First-principles data

compound  space group  case  functional  remark  result
single F atom interacting with a perfect free-standing graphene monolayer  -  -  r2SCAN+rVV10  barely checked against measurements  energy required to remove the atom from its most stable site to the free-atom state 1.51 eV; adsorption energy referenced to ½ F2, at the deepest site -0.67 eV
Al (single atom) / free-standing pristine 1L 1T-PtSe2  -  -  HSE06+rVV10 on r2SCAN+rVV10 geometries  the same calculation in r2SCAN+rVV10 missed its lab check; may not be converged; at its deepest site the atom has taken the place of one Pt, which it pushed off  −ΔE_ads at the most stable site, relative to the free atom 4.07 eV
niobium metal  Im-3m  interstitial-interstitial H–O complex, supercell of 108 sites, pair distance 3.27 Å, 1 shared host neighbour, H with 4 and O with 6 neighbouring Nb  DFT (r2SCAN)  not checked against measurements  E_b (positive if bound) -0.150 eV
molybdenum  Im-3m  substitutional Cu-P pair (both on Mo sites), 108-site cell, d_pair = 4.45 Å, site-to-site distance 4.46 Å, 2 host neighbors in common  PBEsol on rescaled r2SCAN geometries  the same calculation in r2SCAN missed its lab check on indium's pairs in Cu and Ag; may not be converged with the k-mesh  E_b (positive if bound) 0.015 eV
copper  Fm-3m  substitutional Al-W pair (both on Cu sites), 108 atoms in the defect-free supercell  DFT (r2SCAN)  this method missed its lab check on indium's pairs in Cu and Ag; may not be converged with the k-mesh  binding energy E_b in the most energetically favorable arrangement identified (positive values indicate attraction) 0.043 eV
one Cs atom on a free-standing trigonal-prismatic (1H) WSe2 monolayer missing two adjacent Se atoms from its upper face  -  -  RPBE on r2SCAN+rVV10 geometries  the same calculation in r2SCAN+rVV10 missed its lab check  −ΔE_ads at the most stable site, relative to the free atom 1.83 eV; penetration transition-state energy vs. free atom 8.37 eV; most favourable site energy, adatom on the perfect sheet taken as zero -1.21 eV; energy change from an adatom on the pristine sheet to the transition state for crossing the sheet 8.99 eV
ruthenium metal  P6_3/mmc  interstitial H paired with W substituting for Ru, 96 atoms in the defect-free supercell  DFT (r2SCAN)  not checked against measurements  binding energy E_b in the most energetically favorable arrangement identified (positive values indicate attraction) 0.022 eV
metallic rhodium  Fm-3m  F_Rh–O_i pair (with F off-center), 108-site supercell, F–O distance 2.22 Å, no shared host neighbors, F coordinated by 3 Rh and O by 3 Rh  DFT (r2SCAN)  not checked against measurements; may include binding to the vacancy beside F; the interaction reaches far, so further shells and periodic images may matter  E_b (positive if bound) 1.224 eV
Ir  Fm-3m  O-S pair (O off-centre on a vacant Ir site and S off-centre on a vacant Ir site), 108-site supercell, 2.92 Å apart, on lattice sites 2.72 Å apart, sharing no host neighbours, O beside 3 Ir, S beside 4 Ir  RPBE on rescaled r2SCAN geometries  the same calculation in r2SCAN missed its lab check on indium's pairs in Cu and Ag; may include binding to the vacancies beside the guests  E_b (positive if bound) 0.764 eV
single O atom on free-standing single-layer 1H-MoS2 with a monovacancy in the upper S plane  -  -  rev-vdW-DF2 on r2SCAN+rVV10 geometries  barely checked against measurements  energy required to remove the atom from its most stable site to the free-atom state 7.29 eV; adsorption energy referenced to ½ O2, at the deepest site -4.22 eV; energy of the most stable site referenced to the pristine-sheet adatom -3.66 eV
RuAl (ruthenium aluminide)  Pm3̄m  F-O pair (F off-centre on a vacant Ru site and interstitial O), CsCl-structured host, 108-site supercell, separation 2.50 Å, disjoint first-neighbour shells, local environment of F: 2 Al, 1 Ru and of O: 2 Al, 1 Ru  PBEsol on rescaled r2SCAN geometries  not checked against measurements; may include binding to the vacancy beside F  E_b (positive if bound) 1.178 eV
one Sc atom on suspended single-layer 1H-MoTe2 with two vertically aligned Te vacancies, one per face  -  -  HSE06+rVV10 on r2SCAN+rVV10 geometries  the same calculation in r2SCAN+rVV10 missed its lab check; at its deepest site the atom has taken the place of one Mo, which it pushed off  −ΔE_ads at the most stable site, relative to the free atom 5.44 eV; most favourable site energy, adatom on the perfect sheet taken as zero -3.86 eV
one oxygen atom on free-standing monolayer hexagonal BN with a four-atom pore made by removing one N and its three neighbours  -  -  rev-vdW-DF2 on r2SCAN+rVV10 geometries  barely checked against measurements  energy required to remove the atom from its most stable site to the free-atom state 5.11 eV
CuAl2  I4/mcm  Mn-O pair (Mn on Cu's site and interstitial O), θ phase structure, 96-site supercell, 3.84 Å apart, sharing 1 host neighbour, O beside 4 Al  DFT (r2SCAN)  not checked against measurements; the functionals find different magnetic states  E_b (positive if bound) 0.076 eV
cobalt metal  Fm-3m  interstitial N paired with Ti substituting for Co, 108 atoms in the defect-free supercell  PBEsol on rescaled r2SCAN geometries  not checked against measurements  binding energy E_b in the most energetically favorable arrangement identified (positive values indicate attraction) 0.113 eV
single Y atom on unsupported 1H-phase MoTe2 monolayer with one Mo atom removed  -  -  rev-vdW-DF2 on r2SCAN+rVV10 geometries  the same calculation in r2SCAN+rVV10 missed its lab check  −ΔE_ads at the most stable site, relative to the free atom 8.43 eV; penetration transition-state energy vs. free atom -3.90 eV; most favourable site energy, adatom on the perfect sheet taken as zero -6.55 eV; energy change from an adatom on the pristine sheet to the transition state for crossing the sheet -2.02 eV
one C atom on free-standing monolayer h-BN with a four-atom hole (one N and its three neighbours)  -  -  r2SCAN+rVV10  barely checked against measurements  energy required to remove the atom from its most stable site to the free-atom state 10.44 eV; energy of the most stable site referenced to the pristine-sheet adatom -9.38 eV
isolated Sr atom on substrate-free 1T-TiS2 single layer with a cross-layer S vacancy pair on nearest-neighbour top and bottom sites  -  -  rev-vdW-DF2 on r2SCAN+rVV10 geometries  the same calculation in r2SCAN+rVV10 missed its lab check; includes a lasting relaxation of the sheet; the empty opening is metastable  −ΔE_ads at the most stable site, relative to the free atom 4.34 eV; penetration transition-state energy vs. free atom -2.59 eV; most favourable site energy, adatom on the perfect sheet taken as zero 0.17 eV; energy change from an adatom on the pristine sheet to the transition state for crossing the sheet 1.92 eV
isolated H atom on unsupported graphene containing an SW(55-77) defect  -  -  r2SCAN+rVV10  barely checked against measurements  energy required to remove the atom from its most stable site to the free-atom state 1.86 eV; adsorption energy referenced to ½ H2, at the deepest site 0.47 eV; energy of the most stable site referenced to the pristine-sheet adatom -1.01 eV
one Sc atom on a free-standing trigonal-prismatic (1H) WSe2 monolayer missing two adjacent Se atoms from its upper face  -  -  r2SCAN+rVV10  this method missed its lab check  −ΔE_ads at the most stable site, relative to the free atom 4.95 eV; penetration transition-state energy vs. free atom -1.54 eV; adsorption energy at the most stable site relative to bulk Sc, negative if more stable than the bulk -0.76 eV; transition-state energy for passing through the sheet, relative to bulk Sc 2.65 eV; most favourable site energy, adatom on the perfect sheet taken as zero -3.38 eV; energy change from an adatom on the pristine sheet to the transition state for crossing the sheet 0.04 eV
one Hf atom on suspended single-layer 1H-NbS2 with two vertically aligned S vacancies, one per face  -  -  r2SCAN+rVV10 on rev-vdW-DF2 geometries  this method missed its lab check; noisy, as this method makes the sheet falsely magnetic; a lower state that displaces an atom of the sheet isn't counted  −ΔE_ads at the most stable site, relative to the free atom 7.37 eV; most favourable site energy, adatom on the perfect sheet taken as zero 0.15 eV
aluminium  Fm-3m  pair of substitutional ruthenium atoms on the Al sublattice, 108-site cell, d_pair = 4.83 Å, site-to-site distance 4.88 Å, 2 host neighbors in common  RPBE on rescaled r2SCAN geometries  the same calculation in r2SCAN missed its lab check on indium's pairs in Cu and Ag; the interaction reaches far, so further shells and periodic images may matter; may not be converged with the k-mesh  E_b (positive if bound) 0.072 eV
nickel monoaluminide  Pm-3m  Cu_Ni–O_Ni pair (with O off-center), CsCl-type structure, 108-site supercell, pair separation 5.71 Å, lattice-site separation 4.96 Å, no shared host neighbors, O coordinated by 4 Al and 1 Ni  DFT (r2SCAN)  not checked against measurements; may include binding to the vacancy beside O  E_b (positive if bound) 0.007 eV
one Ta atom adsorbed on 2% biaxially tensile-strained free-standing monolayer h-BN with a single B vacancy  -  -  HSE06+rVV10 on r2SCAN+rVV10 geometries  the same calculation in r2SCAN+rVV10 missed its lab check  −ΔE_ads at the most stable site, relative to the free atom 12.12 eV; penetration transition-state energy vs. free atom -11.48 eV; most favourable site energy, adatom on the perfect sheet taken as zero -11.31 eV; energy change from an adatom on the pristine sheet to the transition state for crossing the sheet -10.66 eV
one Br atom on free-standing monolayer h-BN with a six-atom pore (one ring) whose 6 edge atoms are each terminated by one H  -  -  HSE06-D3(BJ) on r2SCAN+rVV10 geometries  barely checked against measurements  energy required to remove the atom from its most stable site to the free-atom state 0.48 eV; adsorption energy referenced to ½ Br2, at the deepest site 0.67 eV; energy of the most stable site referenced to the pristine-sheet adatom -0.06 eV
one C atom on free-standing graphene with a divacancy rebuilt as three pentagons and three heptagons  -  -  r2SCAN+rVV10  barely checked against measurements  energy required to remove the atom from its most stable site to the free-atom state 4.45 eV; energy of the most stable site referenced to the pristine-sheet adatom -3.45 eV
nickel monosilicide  Pnma  As_Si–N_Ni pair with N off-center, MnP-type structure, 96-site supercell, pair separation 2.82 Å, lattice-site separation 2.36 Å, no shared host neighbors, N coordinated by 3 Si and 1 Ni  RPBE on rescaled r2SCAN geometries  not checked against measurements; may include binding to the vacancy beside N; the interaction reaches far, so further shells and periodic images may matter  E_b (positive if bound) 0.180 eV
single Re atom on suspended single-layer 1H-MoTe2 with one V_Te in the top face  -  -  rev-vdW-DF2 on r2SCAN+rVV10 geometries  the same calculation in r2SCAN+rVV10 missed its lab check  −ΔE_ads at the most stable site, relative to the free atom 6.07 eV; most favourable site energy, adatom on the perfect sheet taken as zero -4.54 eV
one Si atom on free-standing monolayer h-BN with a six-atom hole (one ring) whose 6 rim atoms each carry one H  -  -  r2SCAN+rVV10  barely checked against measurements; a lower state that displaces an atom of the sheet isn't counted  energy required to remove the atom from its most stable site to the free-atom state 0.98 eV; energy of the most stable site referenced to the pristine-sheet adatom -0.23 eV
single Cr atom on unsupported pristine trigonal-prismatic (1H) monolayer WSe2 at 4% equibiaxial tensile strain  -  -  HSE06+rVV10 on r2SCAN+rVV10 geometries  the same calculation in r2SCAN+rVV10 missed its lab check  −ΔE_ads at the most stable site, relative to the free atom 0.71 eV
one Zn atom on a substrate-free 1T-PtS2 single layer with an isolated S vacancy in the upper atomic plane of S  -  -  RPBE on r2SCAN+rVV10 geometries  the same calculation in r2SCAN+rVV10 missed its lab check  −ΔE_ads at the most stable site, relative to the free atom 0.28 eV; penetration transition-state energy vs. free atom 1.53 eV
one Cs atom on substrate-free monolayer 1H-WS2 with a W-centred vacancy complex that includes all six S neighbours, three from each face  -  -  HSE06+rVV10 on r2SCAN+rVV10 geometries  the same calculation in r2SCAN+rVV10 missed its lab check; the empty opening is metastable  −ΔE_ads at the most stable site, relative to the free atom 3.67 eV; penetration transition-state energy vs. free atom -1.97 eV; most favourable site energy, adatom on the perfect sheet taken as zero -2.03 eV; energy change from an adatom on the pristine sheet to the transition state for crossing the sheet -0.33 eV